Task: estimate the r2SCAN+rVV10 result for an unsupported w-AlN(0001) film (P6_3mc, 2 cation layers) (bare, faces named by its polarization as cut) (remark: not checked against measurements; the film left that phase as it relaxed, and what it became depends on the search).
Answer: half the slab's total excess 2D stress along the 3.10 Å lattice vector (tensile positive) -4.37 N/m, excess stress per surface transverse to the 3.10 Å cell edge (positive values tensile) -4.38 N/m and abs. excess shear stress (per face, along the 3.10 Å cell axis) 0.00 N/m